Relaxed structures from a DFT study of Re on Ga's site in InGaAs2 (P-4m2)

They can include metastable forms and reference structures, such as a clean host or a free molecule. Learned potentials proposed many of the starting structures, and made any amorphous part.

A periodic cell (As128Ga63In64Re, charge +1, net moment 1 μB), relaxed in HSE06:
256
Lattice="-16.6389 0 11.8529 16.6389 0 11.8529 0 16.6389 -11.8529" pbc="T T T"
As -0.008 14.555 -10.26
As -2.085 16.632 -7.518
In -0.003 12.475 -5.933
As -0.001 6.24 -4.335
As -4.161 10.399 -4.332
As 0 10.4 -4.334
As 4.159 10.4 -4.334
As -8.325 14.563 -4.326
As -4.164 14.556 -4.329
As 0.006 14.558 -4.34
As 4.152 14.558 -4.34
As 8.322 14.556 -4.329
Ga -2.074 6.241 -2.959
Ga -6.24 10.4 -2.963
Ga -2.081 10.403 -2.967
Ga 2.079 10.405 -2.968
Ga 6.24 10.404 -2.967
Ga -6.245 14.559 -2.959
Ga -2.083 14.566 -2.967
Ga 2.079 14.563 -2.962
Ga 6.242 14.566 -2.967
Ga 10.404 14.559 -2.959
As -2.083 8.322 -1.597
As 2.079 8.322 -1.6
As -6.24 12.479 -1.595
As -2.077 12.484 -1.6
As 2.079 12.482 -1.598
As 6.236 12.484 -1.6
In -4.164 4.162 0.007
In 0.013 4.181 -0.013
In 4.145 4.181 -0.012
In -4.162 8.322 0
In -0.001 8.326 -0.01
In 4.16 8.327 -0.01
In 8.321 8.323 0
In -8.319 12.476 0
In -4.159 12.482 -0.003
In 0 12.481 -0.003
In 4.159 12.481 -0.003
In 8.318 12.482 -0.003
In 12.477 12.477 0
In -12.494 16.617 -0.013
In -8.317 16.637 0.008
In 12.475 16.637 0.007
As -4.152 2.08 1.599
As 0.064 2.079 1.648
As 4.093 2.079 1.648
As -8.32 6.241 1.595
As -4.164 6.243 1.596
As -0.008 6.244 1.593
As 4.166 6.244 1.593
As 8.322 6.243 1.596
As -12.478 10.4 1.593
As -8.32 10.397 1.593
As -4.161 10.402 1.593
As -0.002 10.398 1.592
As 4.161 10.398 1.592
As 8.32 10.402 1.593
As 12.479 10.397 1.593
As -12.473 14.555 1.593
As -8.317 14.556 1.596
As -4.16 14.558 1.595
As -0.001 14.557 1.596
As 4.16 14.557 1.596
As 8.319 14.558 1.595
As 12.475 14.556 1.596
Ga 2.079 6.246 2.939
Ga -14.56 14.553 2.94
Ga -6.237 2.08 2.971
Ga -2.088 2.08 2.988
Re 2.078 2.08 2.964
Ga 6.245 2.08 2.988
Ga -10.399 6.24 2.963
Ga -6.243 6.242 2.966
Ga -2.088 6.247 2.963
Ga 6.247 6.247 2.963
Ga 10.402 6.242 2.966
Ga -10.398 10.396 2.961
Ga -6.24 10.4 2.963
Ga -2.083 10.402 2.96
Ga 2.079 10.396 2.955
Ga 6.242 10.402 2.96
Ga 10.399 10.4 2.963
Ga 14.557 10.397 2.961
Ga -10.393 14.551 2.964
Ga -6.238 14.557 2.966
Ga -2.081 14.558 2.963
Ga 2.079 14.555 2.961
Ga 6.24 14.559 2.963
Ga 10.396 14.557 2.966
Ga 14.551 14.551 2.964
As 2.079 0.065 4.28
As 2.079 4.095 4.28
As -6.24 4.161 4.334
As -2.085 4.167 4.334
As 6.243 4.167 4.334
As -10.399 8.319 4.331
As -6.243 8.32 4.334
As -2.084 8.323 4.33
As 2.079 8.311 4.327
As 6.242 8.323 4.33
As 10.401 8.32 4.334
As -14.56 12.488 4.328
As -10.397 12.476 4.331
As -6.238 12.479 4.333
As -2.081 12.479 4.33
As 2.079 12.473 4.329
As 6.24 12.48 4.331
As 10.396 12.479 4.334
As 14.555 12.476 4.331
As -10.396 16.632 4.334
As 2.079 16.637 4.329
In -8.322 0.001 5.929
In -4.169 -0.001 5.937
In -0.023 0.014 5.94
In 4.18 0.014 5.94
In 8.326 -0.001 5.937
In -0.023 4.146 5.94
In 4.18 4.147 5.94
In -8.322 4.159 5.929
In -4.168 4.161 5.937
In 8.326 4.161 5.937
In 12.48 4.159 5.928
In -12.479 8.322 5.923
In -8.323 8.318 5.93
In -4.163 8.321 5.927
In -0.003 8.323 5.919
In 4.161 8.323 5.919
In 8.322 8.321 5.927
In 12.481 8.318 5.93
In 16.638 8.322 5.923
In -12.478 12.475 5.92
In -8.317 12.478 5.927
In -4.157 12.481 5.929
In -0.001 12.477 5.923
In 4.16 12.477 5.923
In 8.316 12.481 5.929
In 12.475 12.478 5.927
As -12.479 2.08 7.516
As -8.324 2.08 7.525
As -4.164 2.08 7.527
As 0 2.08 7.537
As 4.158 2.08 7.537
As 8.322 2.08 7.527
As 12.481 2.08 7.524
As -12.479 6.24 7.518
As -8.325 6.236 7.527
As -4.164 6.243 7.524
As 0.007 6.241 7.512
As 4.152 6.241 7.512
As 8.322 6.243 7.523
As 12.483 6.236 7.526
As -8.319 10.399 7.521
As -4.16 10.4 7.521
As 0 10.398 7.519
As 4.159 10.398 7.519
As 8.319 10.4 7.521
As -4.155 14.562 7.526
As -0.001 14.559 7.518
As 4.159 14.559 7.518
Ga -10.405 2.08 8.889
Ga -6.247 2.08 8.895
Ga -2.091 2.08 8.901
Ga 2.079 2.08 8.906
Ga 6.249 2.08 8.901
Ga 10.404 2.08 8.895
Ga -14.56 6.249 8.879
Ga -10.406 6.242 8.894
Ga -6.245 6.241 8.894
Ga -2.083 6.233 8.886
Ga 2.079 6.236 8.891
Ga 6.241 6.233 8.886
Ga 10.403 6.24 8.894
Ga -6.24 10.4 8.89
Ga -2.081 10.395 8.886
Ga 2.079 10.394 8.884
Ga 6.24 10.395 8.885
Ga 2.079 14.549 8.878
Ga -2.074 14.557 8.893
Ga 6.232 14.557 8.894
As -14.56 4.158 10.243
As -10.399 0.007 10.267
As -6.242 0 10.261
As -2.082 0 10.262
As 2.079 -0.001 10.263
As 6.24 0 10.261
As 10.4 0.001 10.26
As -10.399 4.152 10.267
As -6.242 4.16 10.261
As -2.081 4.161 10.262
As 2.079 4.162 10.263
As 6.24 4.161 10.261
As 10.4 4.16 10.261
As 14.557 4.152 10.267
As -10.397 8.323 10.256
As -6.239 8.321 10.258
As -2.077 8.315 10.253
As 2.079 8.317 10.255
As 6.236 8.315 10.253
As 10.398 8.32 10.258
As -6.24 12.479 10.258
As -2.083 12.476 10.256
As 2.079 12.476 10.253
As 6.242 12.476 10.256
In -4.158 8.317 11.85
In 8.317 8.317 11.85
In -0.001 12.472 11.843
In 4.16 12.472 11.843
In 0.013 16.617 11.84
In -4.163 -0.001 11.856
In -0.002 -0.001 11.857
In 4.16 -0.001 11.857
In 8.321 0 11.856
In -8.317 4.162 11.86
In -4.163 4.161 11.857
In -0.002 4.161 11.858
In 4.16 4.161 11.857
In 8.321 4.161 11.856
In 0 8.318 11.851
In 4.159 8.318 11.851
As -4.167 2.08 13.449
As -0.003 2.08 13.449
As 4.161 2.08 13.449
As 8.324 2.08 13.449
As -4.16 6.241 13.449
As -0.001 6.242 13.449
As 4.16 6.242 13.449
As -0.001 10.4 13.446
As -8.33 2.08 13.452
Ga -6.244 2.08 14.824
Ga -2.084 2.08 14.817
Ga 2.079 2.08 14.816
Ga 6.242 2.08 14.817
Ga -2.081 6.24 14.816
Ga 2.079 6.243 14.815
Ga 2.08 10.403 14.809
As -6.241 -0.001 16.187
As -2.083 0 16.183
As 6.241 0 16.183
As 10.399 -0.001 16.187
As -6.241 4.161 16.187
As -2.083 4.16 16.183
As 2.079 4.161 16.182
As 6.241 4.16 16.183
As -2.081 8.319 16.184
As 2.08 8.325 16.183
In -4.158 0.001 17.781
In -0.001 -0.001 17.774
In 4.16 -0.001 17.774
In -0.001 4.161 17.775
In 4.16 4.161 17.775
As -0.002 2.08 19.369
Ga -2.076 2.08 20.741
Ga 2.079 2.08 20.726
As -2.082 0.007 22.12
As 2.079 0.001 22.095

A periodic cell (As128Ga63In64Re), relaxed in HSE06:
256
Lattice="-16.6389 0 11.8529 16.6389 0 11.8529 0 16.6389 -11.8529" pbc="T T T"
As -0.002 14.555 -10.257
Ga -2.081 14.559 -8.889
Ga 2.079 14.569 -8.891
In -0.001 8.32 -5.927
In -4.16 12.479 -5.926
In -0.001 12.48 -5.928
In 4.16 12.48 -5.928
As 0 6.24 -4.332
As -4.161 10.399 -4.331
As 0 10.4 -4.332
As 4.159 10.4 -4.332
As -8.323 14.56 -4.329
As -4.162 14.559 -4.33
As 0.002 14.562 -4.336
As 4.156 14.561 -4.336
As 8.321 14.559 -4.331
Ga -2.077 6.239 -2.961
Ga 2.079 6.241 -2.964
Ga -6.24 10.399 -2.963
Ga -2.08 10.401 -2.964
Ga 2.079 10.4 -2.964
Ga 6.239 10.401 -2.964
Ga -10.404 14.559 -2.96
Ga -6.242 14.559 -2.961
Ga -2.081 14.563 -2.965
Ga 2.079 14.561 -2.964
Ga 6.239 14.563 -2.966
Ga 10.401 14.559 -2.962
As -2.081 8.321 -1.596
As 2.079 8.321 -1.596
As -6.24 12.479 -1.595
As -2.079 12.482 -1.597
As 2.079 12.481 -1.597
As 6.238 12.482 -1.597
In 0.005 -0.001 0.006
In -4.16 4.16 0.002
In 0.005 4.159 0.005
In 4.153 4.159 0.006
In -4.161 8.319 0
In 0 8.32 -0.002
In 4.159 8.32 -0.002
In 8.319 8.319 0
In -8.32 12.479 0
In -4.159 12.48 -0.001
In 0 12.48 -0.001
In 4.159 12.48 -0.001
In 8.318 12.48 -0.001
In 12.479 12.479 0
As -4.153 2.08 1.596
As 0.066 2.08 1.637
As 4.092 2.079 1.637
As -8.32 6.24 1.596
As -4.161 6.24 1.596
As -0.002 6.243 1.596
As 4.16 6.243 1.596
As 8.319 6.241 1.596
As -12.479 10.399 1.595
As -8.32 10.398 1.595
As -4.16 10.399 1.594
As -0.001 10.399 1.594
As 4.16 10.4 1.594
As 8.319 10.4 1.594
As 12.479 10.399 1.595
As -12.478 14.555 1.596
As -8.319 14.558 1.596
As -4.16 14.558 1.596
As 0 14.559 1.595
As 4.159 14.559 1.595
As 8.319 14.559 1.596
As 12.478 14.558 1.596
Ga -6.235 2.08 2.966
Ga -2.071 2.08 2.966
Re 2.079 2.08 2.964
Ga 6.229 2.08 2.966
Ga -10.4 6.239 2.964
Ga -6.24 6.24 2.964
Ga -2.081 6.24 2.963
Ga 2.079 6.23 2.961
Ga 6.239 6.24 2.963
Ga 10.399 6.24 2.964
Ga -14.559 10.404 2.962
Ga -10.399 10.399 2.964
Ga -6.24 10.399 2.964
Ga -2.081 10.399 2.963
Ga 2.079 10.394 2.961
Ga 6.239 10.4 2.963
Ga 10.399 10.399 2.964
Ga 14.558 10.399 2.964
Ga -10.4 14.559 2.964
Ga -6.24 14.558 2.964
Ga -2.08 14.559 2.963
Ga 2.079 14.557 2.963
Ga 6.239 14.559 2.963
Ga 10.398 14.559 2.964
As -2.084 -0.001 4.332
As 2.079 0.067 4.291
As 2.079 4.093 4.291
As -6.241 4.16 4.333
As -2.084 4.161 4.332
As 6.242 4.161 4.331
As -10.399 8.319 4.332
As -6.241 8.319 4.333
As -2.082 8.32 4.331
As 2.079 8.311 4.331
As 6.24 8.32 4.331
As 10.399 8.319 4.333
As -14.56 12.487 4.331
As -10.399 12.478 4.332
As -6.239 12.479 4.333
As -2.081 12.479 4.331
As 2.079 12.475 4.33
As 6.239 12.479 4.331
As 10.398 12.479 4.333
As 14.557 12.478 4.332
In -8.321 0.001 5.928
In -4.162 0 5.929
In -0.001 0.006 5.922
In 4.159 0.006 5.922
In 8.32 0 5.928
In -12.48 4.159 5.928
In -8.321 4.159 5.928
In -4.161 4.159 5.929
In -0.001 4.154 5.922
In 4.159 4.154 5.922
In 8.319 4.159 5.928
In 12.48 4.159 5.927
In -12.479 8.32 5.926
In -8.321 8.318 5.928
In -4.16 8.319 5.927
In -0.001 8.319 5.925
In 4.159 8.319 5.924
In 8.319 8.32 5.927
In 12.479 8.318 5.928
In -8.32 12.479 5.927
In -4.159 12.48 5.928
In -0.001 12.478 5.926
In 4.159 12.478 5.926
In 8.318 12.48 5.928
As -12.481 2.079 7.523
As -8.322 2.08 7.524
As -4.162 2.08 7.523
As -0.003 2.08 7.524
As 4.161 2.08 7.524
As 8.32 2.08 7.523
As 12.48 2.079 7.523
As -12.48 6.24 7.521
As -8.323 6.238 7.525
As -4.162 6.24 7.523
As 0.002 6.237 7.517
As 4.156 6.237 7.517
As 8.32 6.24 7.522
As 12.481 6.238 7.524
As -8.319 10.399 7.522
As -4.16 10.399 7.522
As 0 10.398 7.521
As 4.159 10.398 7.521
As 8.319 10.399 7.521
As -4.157 14.56 7.524
As 0 14.558 7.521
As 4.158 14.558 7.521
Ga -14.56 2.08 8.893
Ga -10.402 2.079 8.892
Ga -6.242 2.08 8.892
Ga -2.082 2.08 8.891
Ga 2.079 2.08 8.888
Ga 6.24 2.08 8.891
Ga 10.4 2.08 8.891
Ga 14.56 2.079 8.891
Ga -10.404 6.239 8.893
Ga -6.242 6.239 8.892
Ga -2.081 6.236 8.888
Ga 2.079 6.238 8.889
Ga 6.239 6.236 8.887
Ga 10.4 6.239 8.891
Ga -6.24 10.399 8.89
Ga -2.08 10.398 8.889
Ga 2.079 10.398 8.889
Ga 6.239 10.398 8.889
Ga -2.076 14.559 8.893
Ga 2.079 14.557 8.889
As -10.403 0.002 10.263
As -6.242 0 10.26
As -2.082 0.001 10.259
As 2.079 0.001 10.258
As 6.24 0.001 10.259
As 10.4 0 10.259
As -14.56 4.162 10.256
As -10.403 4.157 10.263
As -6.242 4.159 10.26
As -2.082 4.159 10.26
As 2.079 4.159 10.258
As 6.24 4.159 10.259
As 10.4 4.159 10.259
As 14.561 4.157 10.263
As -10.4 8.321 10.258
As -6.24 8.32 10.259
As -2.079 8.317 10.256
As 2.079 8.318 10.257
As 6.237 8.317 10.256
As 10.398 8.319 10.258
As -6.24 12.479 10.258
As -2.08 12.477 10.258
As 2.079 12.478 10.257
As 6.239 12.477 10.258
As 2.079 16.636 10.256
In -12.486 -0.001 11.859
In -8.321 -0.001 11.856
In -4.162 -0.001 11.854
In 0 0 11.852
In 4.159 0 11.853
In 8.32 0 11.854
In 12.479 -0.001 11.855
In -8.321 4.16 11.856
In -4.162 4.16 11.855
In 0 4.16 11.853
In 4.159 4.16 11.853
In 8.32 4.16 11.854
In -4.159 8.319 11.852
In 0 8.318 11.853
In 4.159 8.318 11.853
In 8.318 8.318 11.852
In 0 12.478 11.852
In 4.159 12.478 11.852
As -8.328 2.08 13.449
As -4.165 2.08 13.449
As -0.002 2.08 13.448
As 4.16 2.08 13.448
As 8.323 2.08 13.449
As -4.16 6.24 13.449
As 0 6.239 13.449
As 4.159 6.239 13.449
As -0.001 10.399 13.448
Ga -6.246 2.08 14.819
Ga -2.082 2.08 14.817
Ga 2.079 2.08 14.816
Ga 6.241 2.08 14.817
Ga -2.08 6.239 14.817
Ga 2.079 6.241 14.817
As -10.397 -0.002 16.184
As -6.24 -0.001 16.186
As -2.08 0 16.184
As 2.079 -0.001 16.184
As 6.239 0 16.185
As 10.398 0 16.186
As -6.24 4.16 16.186
As -2.08 4.159 16.185
As 2.079 4.16 16.185
As 6.239 4.159 16.185
As -2.081 8.319 16.185
As 2.08 8.323 16.184
In -4.159 0 17.78
In 0 0 17.78
In 4.159 0 17.78
In 0 4.159 17.78
As 0 2.079 19.375
As -2.078 0.002 22.116

A periodic cell (As128Ga63In64Re, charge +1, net moment 1 μB), relaxed in DD-r2SCAN (8% exact exchange):
256
Lattice="-16.578 0 11.8196 16.578 0 11.8196 0 16.578 -11.8196" pbc="T T T"
As -0.007 14.502 -10.227
As -2.077 16.571 -7.501
In -0.003 12.429 -5.916
As -0.001 6.217 -4.318
As -4.146 10.361 -4.315
As -0.001 10.362 -4.317
As 4.144 10.362 -4.317
As -8.294 14.509 -4.311
As -4.148 14.503 -4.313
As 0.006 14.503 -4.323
As 4.137 14.503 -4.323
As 8.291 14.503 -4.313
Ga -2.067 6.219 -2.951
Ga -6.217 10.361 -2.954
Ga -2.074 10.365 -2.958
Ga 2.072 10.366 -2.959
Ga 6.217 10.365 -2.958
Ga -6.222 14.505 -2.951
Ga -2.076 14.512 -2.958
Ga 2.072 14.509 -2.953
Ga 6.219 14.512 -2.958
Ga 10.365 14.505 -2.951
As -2.076 8.292 -1.596
As 2.072 8.292 -1.599
As -6.217 12.433 -1.594
As -2.07 12.438 -1.598
As 2.072 12.436 -1.596
As 6.213 12.438 -1.598
In -4.15 4.147 0.007
In 0.01 4.165 -0.013
In 4.133 4.165 -0.013
In -4.147 8.292 0
In -0.002 8.296 -0.01
In 4.145 8.296 -0.01
In 8.29 8.292 0
In -8.288 12.43 0
In -4.144 12.436 -0.002
In 0 12.435 -0.001
In 4.144 12.435 -0.002
In 8.287 12.436 -0.002
In 12.431 12.43 0
In -12.445 16.557 -0.013
In -8.285 16.576 0.007
In 12.428 16.576 0.007
As -4.139 2.072 1.598
As 0.06 2.072 1.643
As 4.084 2.072 1.643
As -8.29 6.217 1.595
As -4.148 6.22 1.596
As -0.007 6.221 1.592
As 4.15 6.221 1.592
As 8.292 6.22 1.596
As -12.433 10.362 1.592
As -8.289 10.359 1.593
As -4.146 10.363 1.593
As -0.002 10.36 1.593
As 4.145 10.36 1.593
As 8.289 10.363 1.593
As 12.432 10.359 1.593
As -12.428 14.502 1.592
As -8.286 14.503 1.596
As -4.145 14.505 1.595
As -0.001 14.504 1.596
As 4.144 14.504 1.596
As 8.288 14.505 1.595
As 12.43 14.502 1.596
Ga 2.072 6.226 2.934
Ga 2.072 10.359 2.948
Ga -14.506 14.497 2.933
Ga -6.216 2.072 2.963
Ga -2.082 2.072 2.977
Re 2.072 2.072 2.955
Ga 6.225 2.072 2.977
Ga -10.361 6.217 2.955
Ga -6.22 6.219 2.958
Ga -2.08 6.224 2.955
Ga 6.224 6.224 2.955
Ga 10.363 6.219 2.958
Ga -10.36 10.359 2.953
Ga -6.217 10.361 2.955
Ga -2.075 10.364 2.953
Ga 6.218 10.364 2.953
Ga 10.361 10.361 2.955
Ga 14.503 10.359 2.953
Ga -10.354 14.498 2.955
Ga -6.215 14.503 2.958
Ga -2.074 14.505 2.955
Ga 2.072 14.503 2.954
Ga 6.217 14.505 2.955
Ga 10.358 14.503 2.958
Ga 14.498 14.498 2.955
As 2.072 0.06 4.267
As -6.216 4.146 4.318
As 2.072 4.084 4.267
As -2.077 4.151 4.318
As 6.22 4.151 4.318
As -10.361 8.289 4.315
As -6.22 8.289 4.318
As -2.076 8.292 4.315
As 2.072 8.283 4.313
As 6.219 8.292 4.315
As 10.363 8.289 4.318
As -14.506 12.44 4.312
As -10.359 12.43 4.315
As -6.215 12.433 4.318
As -2.074 12.434 4.315
As 2.072 12.428 4.315
As 6.217 12.434 4.315
As 10.358 12.433 4.318
As 14.502 12.43 4.315
As -10.358 16.571 4.318
As 2.072 16.576 4.314
In -8.291 0 5.912
In -4.152 -0.001 5.92
In -0.021 0.011 5.924
In 4.165 0.011 5.924
In 8.295 -0.001 5.92
In -8.291 4.144 5.912
In -4.152 4.145 5.92
In -0.021 4.134 5.924
In 4.165 4.134 5.924
In 8.295 4.145 5.92
In 12.435 4.144 5.912
In -12.434 8.291 5.907
In -8.292 8.287 5.913
In -4.148 8.29 5.91
In -0.003 8.294 5.903
In 4.146 8.294 5.903
In 8.291 8.29 5.91
In 12.435 8.287 5.913
In 16.576 8.291 5.907
In -12.432 12.429 5.903
In -8.287 12.432 5.91
In -4.143 12.435 5.913
In -0.001 12.431 5.907
In 4.145 12.431 5.907
In 8.286 12.435 5.913
In 12.43 12.432 5.91
As -12.433 2.072 7.499
As -8.292 2.072 7.507
As -4.148 2.072 7.509
As 0.001 2.072 7.518
As 4.143 2.072 7.518
As 8.291 2.072 7.51
As 12.435 2.072 7.507
As -12.434 6.217 7.501
As -8.294 6.214 7.509
As -4.148 6.22 7.506
As 0.006 6.22 7.496
As 4.137 6.22 7.497
As 8.292 6.22 7.507
As 12.437 6.214 7.509
As -8.289 10.361 7.504
As -4.146 10.362 7.504
As -0.001 10.36 7.502
As 4.144 10.36 7.502
As 8.289 10.361 7.504
As -4.141 14.509 7.509
As -0.001 14.505 7.501
As 4.144 14.505 7.501
Ga -10.365 2.072 8.863
Ga -6.222 2.072 8.87
Ga -2.082 2.072 8.875
Ga 2.072 2.072 8.881
Ga 6.225 2.072 8.876
Ga 10.366 2.072 8.87
Ga -14.506 6.226 8.855
Ga -10.368 6.219 8.868
Ga -6.222 6.217 8.869
Ga -2.076 6.21 8.862
Ga 2.072 6.213 8.867
Ga 6.219 6.21 8.862
Ga 10.365 6.217 8.869
Ga -6.217 10.361 8.865
Ga -2.074 10.357 8.861
Ga 2.072 10.356 8.86
Ga 6.217 10.357 8.861
Ga -2.067 14.503 8.868
Ga 2.072 14.497 8.855
Ga 6.21 14.503 8.868
As -10.359 0.007 10.234
As -6.218 0 10.228
As -2.073 -0.001 10.229
As 2.072 -0.002 10.231
As 6.216 -0.001 10.229
As 10.361 0 10.228
As -14.506 4.143 10.212
As -10.359 4.138 10.234
As -6.218 4.144 10.228
As -2.073 4.145 10.229
As 2.072 4.146 10.231
As 6.216 4.145 10.229
As 10.361 4.144 10.228
As 14.502 4.138 10.234
As -10.359 8.292 10.224
As -6.217 8.29 10.226
As -2.07 8.284 10.221
As 2.072 8.287 10.223
As 6.213 8.285 10.221
As 10.36 8.29 10.226
As -6.218 12.433 10.226
As -2.076 12.43 10.224
As 2.072 12.431 10.221
As 6.219 12.43 10.224
In -4.147 -0.001 11.823
In -0.002 -0.001 11.824
In 4.145 -0.001 11.825
In 8.29 -0.001 11.823
In -8.285 4.147 11.827
In -4.147 4.145 11.823
In -0.002 4.145 11.824
In 4.145 4.145 11.824
In 8.29 4.145 11.823
In -4.144 8.286 11.817
In 0 8.287 11.818
In 4.144 8.287 11.818
In 8.287 8.286 11.817
In -0.002 12.426 11.81
In 4.145 12.426 11.81
In 0.01 16.557 11.806
As -8.296 2.072 13.417
As -4.15 2.072 13.416
As -0.002 2.072 13.416
As 4.146 2.072 13.416
As 8.293 2.072 13.416
As -4.145 6.217 13.415
As -0.001 6.219 13.416
As 4.144 6.219 13.416
As -0.002 10.362 13.412
Ga -6.219 2.072 14.782
Ga -2.076 2.072 14.776
Ga 2.072 2.072 14.775
Ga 6.219 2.072 14.776
Ga -2.074 6.217 14.775
Ga 2.072 6.22 14.774
Ga 2.071 10.363 14.767
As -6.218 -0.001 16.138
As -2.075 0 16.134
As 6.218 -0.001 16.134
As 10.362 -0.001 16.138
As -6.218 4.146 16.138
As -2.075 4.145 16.134
As 2.072 4.146 16.134
As 6.218 4.145 16.134
As -2.074 8.289 16.135
As 2.071 8.294 16.134
In -4.143 0 17.732
In -0.002 -0.001 17.725
In 4.145 -0.001 17.725
In -0.002 4.145 17.725
In 4.145 4.145 17.725
As -0.002 2.072 19.319
Ga -2.069 2.072 20.683
Ga 2.072 2.072 20.669
As 2.072 0.001 22.031
As -2.076 0.007 22.053
